Relaxed structures from a DFT study of an adlayer of NO on Al-terminated D023-ZrAl3(110)

They can include metastable forms and reference structures, such as a clean host or a free molecule. Learned potentials proposed many of the starting structures, and made any amorphous part.

A slab (Al66NOZr18), relaxed in rev-vdW-DF2 with the first 48 atoms held:
86
Lattice="12.1265 0 0 -0.2084 12.1247 0 0 0 25" pbc="T T F"
Al 6.063 0 6
Al 0.993 1.01 6
Al 8.05 2.021 6
Al 2.979 3.031 6
Al 10.036 4.042 6
Al 4.966 5.052 6
Al -0.104 6.062 6
Al 6.952 7.073 6
Al 1.882 8.083 6
Al 8.938 9.094 6
Al 3.869 10.104 6
Al 10.925 11.114 6
Al 3.529 0.505 7.417
Zr 10.662 1.439 7.417
Zr 5.437 2.602 7.417
Al 0.444 3.537 7.417
Al 7.502 4.546 7.417
Zr 2.508 5.481 7.417
Zr 9.41 6.644 7.417
Al 4.416 7.579 7.417
Al 11.474 8.588 7.417
Zr 6.481 9.523 7.417
Zr 1.256 10.685 7.417
Al 8.389 11.62 7.417
Al 6.063 0 8.834
Al 0.993 1.01 8.834
Al 8.05 2.021 8.834
Al 2.979 3.031 8.834
Al 10.036 4.042 8.834
Al 4.966 5.052 8.834
Al -0.104 6.062 8.834
Al 6.952 7.073 8.834
Al 1.882 8.083 8.834
Al 8.938 9.094 8.834
Al 3.869 10.104 8.834
Al 10.925 11.114 8.834
Zr 3.451 0.581 10.25
Al 10.584 1.516 10.25
Al 5.515 2.525 10.25
Zr 0.522 3.46 10.25
Zr 7.423 4.623 10.25
Al 2.43 5.558 10.25
Al 9.488 6.567 10.25
Zr 4.495 7.502 10.25
Zr 11.396 8.665 10.25
Al 6.403 9.599 10.25
Al 1.334 10.608 10.25
Zr 8.467 11.543 10.25
Al 8.033 2.001 11.609
Al 10.005 4.048 11.575
Al -0.101 6.055 11.589
Al 1.874 8.076 11.589
Al 3.862 10.088 11.582
Al 5.842 12.107 11.598
Al 1.002 1.034 11.732
Al 2.981 3.023 11.71
Al 6.962 7.086 11.688
Al 8.958 9.121 11.708
Al 10.914 11.113 11.721
Al 5.003 5.065 11.773
Zr 9.46 6.687 13.035
Zr 6.47 9.511 13.027
Zr 1.262 10.667 13.047
Zr 10.588 1.485 13.064
Zr 5.462 2.58 13.143
Zr 2.509 5.467 13.09
Al 0.466 3.488 13.332
Al 7.539 4.761 13.286
Al 4.443 7.579 13.313
Al 3.433 0.568 13.437
Al 11.407 8.682 13.425
Al 8.442 11.507 13.367
Al 10.12 4.104 14.239
Al -0.079 6.099 14.246
Al 3.86 10.122 14.242
Al 1.867 8.085 14.254
Al 5.85 12.042 14.261
Al 8.068 1.843 14.416
Al 0.943 1.013 14.535
Al 2.826 3.027 14.521
N 7.038 3.42 14.545
Al 6.92 7.085 14.53
Al 8.936 9.104 14.556
Al 10.901 11.136 14.554
Al 4.9 5.179 14.676
O 5.694 3.531 15.132

A slab (Al66NOZr18), relaxed in rev-vdW-DF2 with the first 48 atoms held:
86
Lattice="12.1265 0 0 -0.2084 12.1247 0 0 0 25" pbc="T T F"
Al 6.063 0 6
Al 0.993 1.01 6
Al 8.05 2.021 6
Al 2.979 3.031 6
Al 10.036 4.042 6
Al 4.966 5.052 6
Al -0.104 6.062 6
Al 6.952 7.073 6
Al 1.882 8.083 6
Al 8.938 9.094 6
Al 3.869 10.104 6
Al 10.925 11.114 6
Al 3.529 0.505 7.417
Zr 10.662 1.439 7.417
Zr 5.437 2.602 7.417
Al 0.444 3.537 7.417
Al 7.502 4.546 7.417
Zr 2.508 5.481 7.417
Zr 9.41 6.644 7.417
Al 4.416 7.579 7.417
Al 11.474 8.588 7.417
Zr 6.481 9.523 7.417
Zr 1.256 10.685 7.417
Al 8.389 11.62 7.417
Al 6.063 0 8.834
Al 0.993 1.01 8.834
Al 8.05 2.021 8.834
Al 2.979 3.031 8.834
Al 10.036 4.042 8.834
Al 4.966 5.052 8.834
Al -0.104 6.062 8.834
Al 6.952 7.073 8.834
Al 1.882 8.083 8.834
Al 8.938 9.094 8.834
Al 3.869 10.104 8.834
Al 10.925 11.114 8.834
Zr 3.451 0.581 10.25
Al 10.584 1.516 10.25
Al 5.515 2.525 10.25
Zr 0.522 3.46 10.25
Zr 7.423 4.623 10.25
Al 2.43 5.558 10.25
Al 9.488 6.567 10.25
Zr 4.495 7.502 10.25
Zr 11.396 8.665 10.25
Al 6.403 9.599 10.25
Al 1.334 10.608 10.25
Zr 8.467 11.543 10.25
Al 8.065 1.997 11.646
Al 10.013 4.051 11.565
Al -0.099 6.065 11.584
Al 1.888 8.091 11.584
Al 3.86 10.105 11.586
Al 5.836 12.114 11.576
Al 1.022 1.042 11.723
Al 2.972 3.018 11.726
Al 4.978 5.061 11.72
Al 6.934 7.056 11.704
Al 8.935 9.113 11.696
Al 10.931 11.11 11.696
Zr 2.506 5.507 13.047
Zr 9.426 6.673 13.016
Zr 6.428 9.492 13.045
Zr 10.641 1.462 13.13
Zr 5.475 2.574 13.063
Zr 1.252 10.707 13.079
Al 8.267 11.508 13.217
Al 3.489 0.56 13.355
Al 7.485 4.631 13.386
Al 4.474 7.498 13.424
Al 11.39 8.668 13.378
Al 0.546 3.49 13.456
Al 10.103 4.19 14.188
Al -0.079 6.112 14.234
Al 1.875 8.099 14.241
Al 3.843 10.089 14.244
Al 5.784 12.09 14.255
Al 7.947 2.17 14.387
Al 1.105 1.04 14.546
Al 3.016 3.035 14.54
Al 4.989 5.042 14.541
Al 6.949 7.046 14.538
Al 8.883 9.063 14.502
N 9.688 0.029 14.553
Al 11.032 11.071 14.715
O 9.511 1.419 15.069

A slab (Al66NOZr18), relaxed in rev-vdW-DF2 with the first 48 atoms held:
86
Lattice="12.1265 0 0 -0.2084 12.1247 0 0 0 25" pbc="T T F"
Al 6.063 0 6
Al 0.993 1.01 6
Al 8.05 2.021 6
Al 2.979 3.031 6
Al 10.036 4.042 6
Al 4.966 5.052 6
Al -0.104 6.062 6
Al 6.952 7.073 6
Al 1.882 8.083 6
Al 8.938 9.094 6
Al 3.869 10.104 6
Al 10.925 11.114 6
Al 3.529 0.505 7.417
Zr 10.662 1.439 7.417
Zr 5.437 2.602 7.417
Al 0.444 3.537 7.417
Al 7.502 4.546 7.417
Zr 2.508 5.481 7.417
Zr 9.41 6.644 7.417
Al 4.416 7.579 7.417
Al 11.474 8.588 7.417
Zr 6.481 9.523 7.417
Zr 1.256 10.685 7.417
Al 8.389 11.62 7.417
Al 6.063 0 8.834
Al 0.993 1.01 8.834
Al 8.05 2.021 8.834
Al 2.979 3.031 8.834
Al 10.036 4.042 8.834
Al 4.966 5.052 8.834
Al -0.104 6.062 8.834
Al 6.952 7.073 8.834
Al 1.882 8.083 8.834
Al 8.938 9.094 8.834
Al 3.869 10.104 8.834
Al 10.925 11.114 8.834
Zr 3.451 0.581 10.25
Al 10.584 1.516 10.25
Al 5.515 2.525 10.25
Zr 0.522 3.46 10.25
Zr 7.423 4.623 10.25
Al 2.43 5.558 10.25
Al 9.488 6.567 10.25
Zr 4.495 7.502 10.25
Zr 11.396 8.665 10.25
Al 6.403 9.599 10.25
Al 1.334 10.608 10.25
Zr 8.467 11.543 10.25
Al 6.073 0.007 11.589
Al 8.068 2.019 11.595
Al 10.038 4.023 11.595
Al 12.016 6.052 11.589
Al 1.869 8.075 11.602
Al 3.877 10.117 11.602
Al 1.016 1.001 11.733
Al 2.964 3.015 11.734
Al 4.979 5.07 11.716
Al 6.934 7.06 11.716
Al 8.955 9.109 11.734
Al 10.934 11.091 11.733
Zr 5.477 2.612 13.038
Zr 2.501 5.51 13.045
Zr 9.4 6.603 13.038
Zr 6.452 9.529 13.045
Zr 10.712 1.39 13.143
Zr 1.35 10.592 13.178
Al 3.558 0.568 13.305
Al 0.513 3.516 13.327
Al 11.411 8.557 13.305
Al 8.411 11.551 13.327
Al 7.458 4.589 13.404
Al 4.483 7.513 13.374
Al 6.096 0.049 14.259
Al 8.076 2.019 14.262
Al 10.039 4.015 14.262
Al 11.974 6.028 14.259
Al 1.828 7.929 14.377
Al 4.022 10.161 14.377
Al 4.999 5.074 14.545
Al 6.931 7.039 14.546
Al 1.169 1.183 14.559
Al 3.033 3.089 14.552
Al 8.881 9.039 14.553
Al 10.755 10.935 14.559
N 2.315 9.645 14.792
O 11.837 0.284 15.033

A slab (Al66NOZr18), relaxed in rev-vdW-DF2 with the first 48 atoms held:
86
Lattice="12.1265 0 0 -0.2084 12.1247 0 0 0 25" pbc="T T F"
Al 6.063 0 6
Al 0.993 1.01 6
Al 8.05 2.021 6
Al 2.979 3.031 6
Al 10.036 4.042 6
Al 4.966 5.052 6
Al -0.104 6.062 6
Al 6.952 7.073 6
Al 1.882 8.083 6
Al 8.938 9.094 6
Al 3.869 10.104 6
Al 10.925 11.114 6
Al 3.529 0.505 7.417
Zr 10.662 1.439 7.417
Zr 5.437 2.602 7.417
Al 0.444 3.537 7.417
Al 7.502 4.546 7.417
Zr 2.508 5.481 7.417
Zr 9.41 6.644 7.417
Al 4.416 7.579 7.417
Al 11.474 8.588 7.417
Zr 6.481 9.523 7.417
Zr 1.256 10.685 7.417
Al 8.389 11.62 7.417
Al 6.063 0 8.834
Al 0.993 1.01 8.834
Al 8.05 2.021 8.834
Al 2.979 3.031 8.834
Al 10.036 4.042 8.834
Al 4.966 5.052 8.834
Al -0.104 6.062 8.834
Al 6.952 7.073 8.834
Al 1.882 8.083 8.834
Al 8.938 9.094 8.834
Al 3.869 10.104 8.834
Al 10.925 11.114 8.834
Zr 3.451 0.581 10.25
Al 10.584 1.516 10.25
Al 5.515 2.525 10.25
Zr 0.522 3.46 10.25
Zr 7.423 4.623 10.25
Al 2.43 5.558 10.25
Al 9.488 6.567 10.25
Zr 4.495 7.502 10.25
Zr 11.396 8.665 10.25
Al 6.403 9.599 10.25
Al 1.334 10.608 10.25
Zr 8.467 11.543 10.25
Al 6.063 0.009 11.578
Al 8.055 2.02 11.585
Al 10.035 4.038 11.583
Al 12.015 6.06 11.585
Al 1.871 8.072 11.611
Al 3.889 10.098 11.611
Al 1.023 1.005 11.73
Al 2.969 3.014 11.723
Al 4.979 5.077 11.719
Al 6.929 7.066 11.717
Al 8.959 9.109 11.716
Al 10.93 11.095 11.723
Zr 5.467 2.629 13.039
Zr 9.393 6.62 13.033
Zr 6.479 9.551 13.041
Zr 10.681 1.435 13.062
Zr 2.499 5.485 13.05
Zr 1.343 10.624 13.177
Al 11.396 8.599 13.327
Al 3.52 0.601 13.406
Al 0.523 3.468 13.398
Al 7.434 4.623 13.437
Al 4.452 7.564 13.388
Al 8.476 11.557 13.37
Al 6.156 0.09 14.222
Al 8.082 2.044 14.239
Al 10.032 4.027 14.238
Al 11.955 6.008 14.234
Al 1.765 7.883 14.344
Al 4.093 10.255 14.449
Al 1.046 1.041 14.543
Al 2.991 3.04 14.543
Al 4.973 5.093 14.544
Al 6.92 7.087 14.545
Al 8.955 9.099 14.527
Al 10.894 11.082 14.527
N 2.154 9.636 14.889
O 3.128 9.919 15.914

A slab (Al66N4O4Zr18), relaxed in rev-vdW-DF2 with the first 48 atoms held:
92
Lattice="12.1265 0 0 -0.2084 12.1247 0 0 0 25" pbc="T T F"
Al 6.063 0 6
Al 0.993 1.01 6
Al 8.05 2.021 6
Al 2.979 3.031 6
Al 10.036 4.042 6
Al 4.966 5.052 6
Al -0.104 6.062 6
Al 6.952 7.073 6
Al 1.882 8.083 6
Al 8.938 9.094 6
Al 3.869 10.104 6
Al 10.925 11.114 6
Al 3.529 0.505 7.417
Zr 10.662 1.439 7.417
Zr 5.437 2.602 7.417
Al 0.444 3.537 7.417
Al 7.502 4.546 7.417
Zr 2.508 5.481 7.417
Zr 9.41 6.644 7.417
Al 4.416 7.579 7.417
Al 11.474 8.588 7.417
Zr 6.481 9.523 7.417
Zr 1.256 10.685 7.417
Al 8.389 11.62 7.417
Al 6.063 0 8.834
Al 0.993 1.01 8.834
Al 8.05 2.021 8.834
Al 2.979 3.031 8.834
Al 10.036 4.042 8.834
Al 4.966 5.052 8.834
Al -0.104 6.062 8.834
Al 6.952 7.073 8.834
Al 1.882 8.083 8.834
Al 8.938 9.094 8.834
Al 3.869 10.104 8.834
Al 10.925 11.114 8.834
Zr 3.451 0.581 10.25
Al 10.584 1.516 10.25
Al 5.515 2.525 10.25
Zr 0.522 3.46 10.25
Zr 7.423 4.623 10.25
Al 2.43 5.558 10.25
Al 9.488 6.567 10.25
Zr 4.495 7.502 10.25
Zr 11.396 8.665 10.25
Al 6.403 9.599 10.25
Al 1.334 10.608 10.25
Zr 8.467 11.543 10.25
Al 6.036 0.009 11.619
Al 8.004 1.982 11.644
Al 2.977 3.045 11.646
Al 10.019 4.044 11.612
Al 12.018 6.054 11.633
Al 1.856 8.04 11.611
Al 3.865 10.071 11.599
Al 6.96 7.116 11.678
Al 8.97 9.145 11.71
Al 4.98 5.116 11.806
Al 10.944 11.137 11.766
Al 1.02 1.027 11.877
Zr 9.395 6.67 13.015
Zr 6.486 9.576 13.016
Zr 1.355 10.506 13.036
Al 3.575 0.477 13.147
Zr 5.373 2.653 13.14
Al 0.325 3.651 13.159
Zr 2.492 5.449 13.173
Al 4.526 7.707 13.178
Al 11.39 8.591 13.249
Al 7.462 4.782 13.277
Al 8.431 11.541 13.267
Zr 10.567 1.518 13.414
Al 5.928 12.11 14.325
Al 2.602 2.726 14.385
Al 10.011 4.258 14.399
Al 11.914 6.135 14.37
N 3.209 7.146 14.435
Al 3.989 10.283 14.373
N 6.833 3.524 14.586
Al 6.964 7.202 14.557
Al 8.936 9.102 14.569
Al 10.835 10.922 14.585
Al 7.839 1.92 14.72
Al 1.568 8.062 14.661
Al 5.158 5.392 14.833
Al 1.294 0.582 14.922
N 9.533 2.552 14.858
N 2.245 9.819 15.048
O 11.648 0.417 15.071
O 5.463 3.616 15.174
O 3.414 5.858 15.174
O 1.26 10.857 15.314

A slab (Al66N4O4Zr18), relaxed in rev-vdW-DF2 with the first 48 atoms held:
92
Lattice="12.1265 0 0 -0.2084 12.1247 0 0 0 25" pbc="T T F"
Al 6.063 0 6
Al 0.993 1.01 6
Al 8.05 2.021 6
Al 2.979 3.031 6
Al 10.036 4.042 6
Al 4.966 5.052 6
Al -0.104 6.062 6
Al 6.952 7.073 6
Al 1.882 8.083 6
Al 8.938 9.094 6
Al 3.869 10.104 6
Al 10.925 11.114 6
Al 3.529 0.505 7.417
Zr 10.662 1.439 7.417
Zr 5.437 2.602 7.417
Al 0.444 3.537 7.417
Al 7.502 4.546 7.417
Zr 2.508 5.481 7.417
Zr 9.41 6.644 7.417
Al 4.416 7.579 7.417
Al 11.474 8.588 7.417
Zr 6.481 9.523 7.417
Zr 1.256 10.685 7.417
Al 8.389 11.62 7.417
Al 6.063 0 8.834
Al 0.993 1.01 8.834
Al 8.05 2.021 8.834
Al 2.979 3.031 8.834
Al 10.036 4.042 8.834
Al 4.966 5.052 8.834
Al -0.104 6.062 8.834
Al 6.952 7.073 8.834
Al 1.882 8.083 8.834
Al 8.938 9.094 8.834
Al 3.869 10.104 8.834
Al 10.925 11.114 8.834
Zr 3.451 0.581 10.25
Al 10.584 1.516 10.25
Al 5.515 2.525 10.25
Zr 0.522 3.46 10.25
Zr 7.423 4.623 10.25
Al 2.43 5.558 10.25
Al 9.488 6.567 10.25
Zr 4.495 7.502 10.25
Zr 11.396 8.665 10.25
Al 6.403 9.599 10.25
Al 1.334 10.608 10.25
Zr 8.467 11.543 10.25
Al 8.054 1.985 11.61
Al 10.015 4.03 11.581
Al -0.103 6.019 11.646
Al 1.853 8.052 11.595
Al 3.869 10.091 11.634
Al 5.85 12.123 11.63
Al 2.992 3.032 11.716
Al 6.993 7.125 11.655
Al 10.972 11.113 11.72
Al 1.026 1.014 11.753
Al 5.017 5.085 11.815
Al 8.979 9.144 11.753
Zr 9.434 6.662 13.038
Zr 10.666 1.475 13.138
Al 7.601 4.665 13.141
Zr 2.528 5.488 13.14
Zr 6.512 9.581 13.13
Zr 1.372 10.532 13.121
Al 3.521 0.491 13.198
Zr 5.496 2.562 13.187
Al 4.602 7.638 13.238
Al 11.515 8.516 13.174
Al 8.575 11.585 13.192
Al 0.528 3.497 13.27
Al 10.161 4.083 14.27
Al 11.969 6.088 14.379
Al 5.974 0.014 14.516
Al 1.084 1.051 14.534
Al 8.167 1.946 14.453
Al 2.889 2.868 14.53
N 7.088 3.49 14.545
Al 7.043 6.99 14.482
N 3.319 7.052 14.521
Al 3.909 10.232 14.461
Al 10.87 10.944 14.542
N 7.348 11.087 14.585
Al 5.186 5.221 14.747
Al 9.114 8.969 14.719
Al 1.682 7.98 14.766
N 2.188 9.726 14.882
O 11.649 0.426 15.084
O 7.441 9.73 15.139
O 5.757 3.537 15.207
O 3.476 5.727 15.183

A slab (Al66N4O4Zr18), relaxed in rev-vdW-DF2 with the first 48 atoms held:
92
Lattice="12.1265 0 0 -0.2084 12.1247 0 0 0 25" pbc="T T F"
Al 6.063 0 6
Al 0.993 1.01 6
Al 8.05 2.021 6
Al 2.979 3.031 6
Al 10.036 4.042 6
Al 4.966 5.052 6
Al -0.104 6.062 6
Al 6.952 7.073 6
Al 1.882 8.083 6
Al 8.938 9.094 6
Al 3.869 10.104 6
Al 10.925 11.114 6
Al 3.529 0.505 7.417
Zr 10.662 1.439 7.417
Zr 5.437 2.602 7.417
Al 0.444 3.537 7.417
Al 7.502 4.546 7.417
Zr 2.508 5.481 7.417
Zr 9.41 6.644 7.417
Al 4.416 7.579 7.417
Al 11.474 8.588 7.417
Zr 6.481 9.523 7.417
Zr 1.256 10.685 7.417
Al 8.389 11.62 7.417
Al 6.063 0 8.834
Al 0.993 1.01 8.834
Al 8.05 2.021 8.834
Al 2.979 3.031 8.834
Al 10.036 4.042 8.834
Al 4.966 5.052 8.834
Al -0.104 6.062 8.834
Al 6.952 7.073 8.834
Al 1.882 8.083 8.834
Al 8.938 9.094 8.834
Al 3.869 10.104 8.834
Al 10.925 11.114 8.834
Zr 3.451 0.581 10.25
Al 10.584 1.516 10.25
Al 5.515 2.525 10.25
Zr 0.522 3.46 10.25
Zr 7.423 4.623 10.25
Al 2.43 5.558 10.25
Al 9.488 6.567 10.25
Zr 4.495 7.502 10.25
Zr 11.396 8.665 10.25
Al 6.403 9.599 10.25
Al 1.334 10.608 10.25
Zr 8.467 11.543 10.25
Al 8.009 2.012 11.595
Al 9.99 4.054 11.609
Al 12.007 6.001 11.621
Al 3.89 10.092 11.601
Al 5.843 12.119 11.621
Al 3.012 3.053 11.657
Al 7.005 7.097 11.678
Al 1.803 8.028 11.668
Al 8.987 9.133 11.726
Al 10.965 11.195 11.73
Al 5.023 5.085 11.814
Al 1.04 1.047 11.858
Zr 10.5 1.544 13.008
Zr 9.512 6.697 13.137
Al 11.408 8.845 13.092
Zr 6.529 9.526 13.058
Al 3.642 0.424 13.162
Zr 5.453 2.585 13.152
Al 0.367 3.537 13.153
Al 7.586 4.72 13.198
Zr 2.457 5.456 13.157
Al 4.625 7.544 13.21
Al 8.343 11.661 13.159
Zr 1.385 10.638 13.437
Al 2.707 2.672 14.363
Al 10.127 4.012 14.356
Al 4.122 10.08 14.408
Al 5.921 12.081 14.373
Al 8.089 1.87 14.518
N 7.038 3.439 14.524
Al 12.022 5.927 14.529
Al 6.967 7.149 14.54
N 11.071 7.591 14.5
Al 10.749 11.231 14.549
N 3.51 6.856 14.63
Al 0.613 1.189 14.714
Al 1.888 7.804 14.663
Al 8.9 9.315 14.68
Al 5.274 5.246 14.802
N 2.42 9.524 14.814
O 9.742 7.694 15.123
O 0.333 11.558 15.113
O 5.695 3.506 15.169
O 3.507 5.457 15.152

A slab (Al66N4O4Zr18), relaxed in rev-vdW-DF2 with the first 48 atoms held:
92
Lattice="12.1265 0 0 -0.2084 12.1247 0 0 0 25" pbc="T T F"
Al 6.063 0 6
Al 0.993 1.01 6
Al 8.05 2.021 6
Al 2.979 3.031 6
Al 10.036 4.042 6
Al 4.966 5.052 6
Al -0.104 6.062 6
Al 6.952 7.073 6
Al 1.882 8.083 6
Al 8.938 9.094 6
Al 3.869 10.104 6
Al 10.925 11.114 6
Al 3.529 0.505 7.417
Zr 10.662 1.439 7.417
Zr 5.437 2.602 7.417
Al 0.444 3.537 7.417
Al 7.502 4.546 7.417
Zr 2.508 5.481 7.417
Zr 9.41 6.644 7.417
Al 4.416 7.579 7.417
Al 11.474 8.588 7.417
Zr 6.481 9.523 7.417
Zr 1.256 10.685 7.417
Al 8.389 11.62 7.417
Al 6.063 0 8.834
Al 0.993 1.01 8.834
Al 8.05 2.021 8.834
Al 2.979 3.031 8.834
Al 10.036 4.042 8.834
Al 4.966 5.052 8.834
Al -0.104 6.062 8.834
Al 6.952 7.073 8.834
Al 1.882 8.083 8.834
Al 8.938 9.094 8.834
Al 3.869 10.104 8.834
Al 10.925 11.114 8.834
Zr 3.451 0.581 10.25
Al 10.584 1.516 10.25
Al 5.515 2.525 10.25
Zr 0.522 3.46 10.25
Zr 7.423 4.623 10.25
Al 2.43 5.558 10.25
Al 9.488 6.567 10.25
Zr 4.495 7.502 10.25
Zr 11.396 8.665 10.25
Al 6.403 9.599 10.25
Al 1.334 10.608 10.25
Zr 8.467 11.543 10.25
Al 6.091 0.021 11.634
Al 8.062 2.021 11.583
Al 10.06 4.01 11.626
Al 3.885 10.153 11.595
Al 1 0.99 11.711
Al 4.966 5.035 11.668
Al 12.02 6.075 11.672
Al 1.911 8.097 11.657
Al 8.941 9.074 11.748
Al 10.924 11.062 11.72
Al 2.935 3 11.76
Al 6.958 7.039 11.809
Zr 5.432 2.627 13.036
Zr 10.667 1.333 13.124
Al 7.515 4.436 13.146
Zr 2.495 5.454 13.128
Al 11.495 8.625 13.144
Zr 6.427 9.541 13.102
Zr 1.386 10.636 13.12
Al 3.577 0.533 13.174
Al 0.348 3.404 13.215
Zr 9.494 6.522 13.293
Al 4.43 7.379 13.256
Al 8.417 11.502 13.295
Al 7.977 1.904 14.261
Al 6.016 0.093 14.361
Al 9.917 3.683 14.442
Al 1.848 8.132 14.443
N 0.897 4.696 14.509
Al 5.203 5.043 14.512
N 4.899 8.732 14.509
Al 10.817 10.911 14.546
Al 1.172 1.138 14.553
Al 0.044 6.358 14.606
Al 9.002 9.049 14.568
Al 3.123 2.926 14.748
Al 7.061 6.949 14.78
Al 3.964 10.362 14.765
N 2.217 9.875 14.892
O 11.806 0.293 15.042
O 2.238 4.536 15.127
N 9.54 5.379 15.101
O 6.239 8.607 15.109
O 10.546 6.408 15.372

A slab (Al66N4O4Zr18), relaxed in rev-vdW-DF2 with the first 48 atoms held:
92
Lattice="12.1265 0 0 -0.2084 12.1247 0 0 0 25" pbc="T T F"
Al 6.063 0 6
Al 0.993 1.01 6
Al 8.05 2.021 6
Al 2.979 3.031 6
Al 10.036 4.042 6
Al 4.966 5.052 6
Al -0.104 6.062 6
Al 6.952 7.073 6
Al 1.882 8.083 6
Al 8.938 9.094 6
Al 3.869 10.104 6
Al 10.925 11.114 6
Al 3.529 0.505 7.417
Zr 10.662 1.439 7.417
Zr 5.437 2.602 7.417
Al 0.444 3.537 7.417
Al 7.502 4.546 7.417
Zr 2.508 5.481 7.417
Zr 9.41 6.644 7.417
Al 4.416 7.579 7.417
Al 11.474 8.588 7.417
Zr 6.481 9.523 7.417
Zr 1.256 10.685 7.417
Al 8.389 11.62 7.417
Al 6.063 0 8.834
Al 0.993 1.01 8.834
Al 8.05 2.021 8.834
Al 2.979 3.031 8.834
Al 10.036 4.042 8.834
Al 4.966 5.052 8.834
Al -0.104 6.062 8.834
Al 6.952 7.073 8.834
Al 1.882 8.083 8.834
Al 8.938 9.094 8.834
Al 3.869 10.104 8.834
Al 10.925 11.114 8.834
Zr 3.451 0.581 10.25
Al 10.584 1.516 10.25
Al 5.515 2.525 10.25
Zr 0.522 3.46 10.25
Zr 7.423 4.623 10.25
Al 2.43 5.558 10.25
Al 9.488 6.567 10.25
Zr 4.495 7.502 10.25
Zr 11.396 8.665 10.25
Al 6.403 9.599 10.25
Al 1.334 10.608 10.25
Zr 8.467 11.543 10.25
Al 6.079 0.016 11.626
Al 8.013 2.026 11.633
Al 9.999 4.064 11.579
Al -0.097 6.051 11.621
Al 1.853 8.017 11.638
Al 3.88 10.125 11.622
Al 3.003 2.996 11.718
Al 6.99 7.106 11.677
Al 8.974 9.135 11.695
Al 0.941 0.991 11.797
Al 5.021 5.053 11.814
Al 10.92 11.111 11.774
Al 3.332 0.405 12.97
Zr 10.509 1.549 13.01
Zr 9.457 6.688 13.012
Zr 6.481 9.604 13.027
Al 7.61 4.731 13.101
Al 0.3 3.634 13.182
Zr 2.541 5.387 13.194
Al 4.666 7.519 13.219
Al 8.397 11.62 13.158
Al 11.342 8.649 13.259
Zr 5.393 2.586 13.432
Zr 1.291 10.499 13.417
Al 10.052 4.103 14.304
Al 11.961 6.143 14.349
N 4.532 0.754 14.396
N 7.139 3.457 14.43
Al 4.166 9.958 14.448
Al 2.53 2.681 14.511
Al 0.617 1.038 14.616
Al 8.16 1.844 14.577
N 3.434 6.899 14.588
Al 7.119 7.21 14.568
Al 8.959 9.191 14.553
Al 10.668 11.197 14.615
Al 6.06 12.035 14.568
Al 1.796 7.853 14.714
N 2.441 9.56 14.832
Al 5.354 5.42 14.888
O 4.126 1.954 15.145
O 0.259 11.436 15.121
O 3.558 5.537 15.202
O 5.952 3.748 15.258

A slab (Al66N4O4Zr18), relaxed in rev-vdW-DF2 with the first 48 atoms held:
92
Lattice="12.1265 0 0 -0.2084 12.1247 0 0 0 25" pbc="T T F"
Al 6.063 0 6
Al 0.993 1.01 6
Al 8.05 2.021 6
Al 2.979 3.031 6
Al 10.036 4.042 6
Al 4.966 5.052 6
Al -0.104 6.062 6
Al 6.952 7.073 6
Al 1.882 8.083 6
Al 8.938 9.094 6
Al 3.869 10.104 6
Al 10.925 11.114 6
Al 3.529 0.505 7.417
Zr 10.662 1.439 7.417
Zr 5.437 2.602 7.417
Al 0.444 3.537 7.417
Al 7.502 4.546 7.417
Zr 2.508 5.481 7.417
Zr 9.41 6.644 7.417
Al 4.416 7.579 7.417
Al 11.474 8.588 7.417
Zr 6.481 9.523 7.417
Zr 1.256 10.685 7.417
Al 8.389 11.62 7.417
Al 6.063 0 8.834
Al 0.993 1.01 8.834
Al 8.05 2.021 8.834
Al 2.979 3.031 8.834
Al 10.036 4.042 8.834
Al 4.966 5.052 8.834
Al -0.104 6.062 8.834
Al 6.952 7.073 8.834
Al 1.882 8.083 8.834
Al 8.938 9.094 8.834
Al 3.869 10.104 8.834
Al 10.925 11.114 8.834
Zr 3.451 0.581 10.25
Al 10.584 1.516 10.25
Al 5.515 2.525 10.25
Zr 0.522 3.46 10.25
Zr 7.423 4.623 10.25
Al 2.43 5.558 10.25
Al 9.488 6.567 10.25
Zr 4.495 7.502 10.25
Zr 11.396 8.665 10.25
Al 6.403 9.599 10.25
Al 1.334 10.608 10.25
Zr 8.467 11.543 10.25
Al 6.099 0.011 11.605
Al 8.072 2.045 11.616
Al 10.081 4.037 11.615
Al -0.096 6.108 11.594
Al 1.92 8.116 11.616
Al 3.882 10.146 11.627
Al 0.96 0.953 11.677
Al 4.933 5.007 11.685
Al 8.889 9.037 11.666
Al 2.917 2.977 11.811
Al 6.905 7.021 11.758
Al 10.881 11.051 11.818
Zr 5.516 2.578 13.072
Zr 2.404 5.529 13.125
Zr 9.444 6.584 13.066
Al 11.371 8.557 13.143
Zr 6.404 9.479 13.124
Al 3.558 0.524 13.196
Zr 10.603 1.395 13.175
Al 0.409 3.367 13.197
Al 7.527 4.532 13.158
Zr 1.313 10.658 13.175
Al 8.326 11.407 13.201
Al 4.476 7.317 13.276
Al 5.978 0.039 14.315
Al 9.935 4.047 14.329
Al 1.226 1.161 14.446
Al 11.923 6.124 14.432
Al 1.95 8.108 14.437
Al 7.999 2.133 14.487
Al 5.183 4.991 14.521
Al 9.014 8.975 14.497
Al 3.899 10.202 14.484
N 9.031 0.535 14.558
N 0.896 4.593 14.567
N 4.938 8.608 14.61
N 0.356 9.14 14.609
Al 3.154 2.971 14.652
Al 7.087 6.874 14.688
Al 10.713 10.888 14.786
O 2.252 4.556 15.111
O 6.319 8.538 15.132
O 10.377 0.469 15.198
O 0.33 10.536 15.195
